Simulation summary

Within r2SCAN on r2SCAN+rVV10 geometries, a C atom (bonded to 2 H, O and C) of intact adsorbed EtOH on bare anatase TiO2(101) (coverage 0.86 per nm²) is found to have a ground-state QTAIM charge of C of 0.48 e, a final-state Bader charge of C, including the core-hole charge of -0.59 e and an increase in the adsorbate's Bader electron population with the core hole (an overestimate of the charge transfer) of 0.11. Within r2SCAN on r2SCAN+rVV10 geometries, a C atom (bonded to O and 3 C) of intact adsorbed tBuOH on amorphous HfO2 with 6.7 OH per nm² (coverage 0.84 per nm²) (remark: one small patch, and a learned potential made the glass) is found to have a ground-state QTAIM charge of C of 0.48 e, a final-state Bader charge of C, including the core-hole charge of -0.57 e and an increase in the adsorbate's Bader electron population with the core hole (an overestimate of the charge transfer) of 0.11. A C atom (in a molecule with no bond to the surface; bonded to N and 2 C; C-N 1.37 Å, C-C 1.40 to 1.41 Å) of intact adsorbed benzotriazole on α-Al₂O₃ (0001) (hydroxylated, bridging OH: 15.3 nm⁻²) (coverage 0.73 per nm²) was studied in r2SCAN on r2SCAN+rVV10 geometries, where its ground-state QTAIM charge of C equals 0.39 e, its final-state Bader charge of C, including the core-hole charge equals -0.84 e and its increase in the adsorbate's Bader electron population with the core hole (an overestimate of the charge transfer) equals 0.09.